First-principles data

[PET-MAD-S 1.6 (machine-learned potential)] trigonal Rb2KAt3 (11-20) in P-3m1, #164, 7.8 Å thick layer: specific surface energy = 0.17 J/m^2